Simulation summary

reaction of Zr(OH)F3 with H2O to form Zr(OH)2F2 and HF in the gas phase by CCSD(T)//ωB97X-D3(BJ) (remark: the same calculation in ωB97M-V missed its lab check on transition metals' reaction enthalpies) → ΔHr(T = 298 K) 42.5 kJ/mol
ZrHfO4 in Pc, #7, Al_Hf–Ti_Hf complex, polar orthorhombic phase, Hf and Zr in alternate (001) planes, charge 0, spin 1/2, about C1 symmetry, nucleus: O with 1 Al at 2.02 Å, 1 Hf at 2.05 Å, 1 Zr at 2.19 Å and 1 O at 2.26 Å, 2.26 Å from the atom with the most spin by r2SCAN on HSE06 geometries (remark: a lower, rearranged state exists; in a test radical the isotropic part was over 25% off the all-electron value) → isotropic ¹⁷O hyperfine constant A_iso -68.2 MHz, anisotropic ¹⁷O hyperfine coupling constant b (A∥ = a + 2b) -40.9 MHz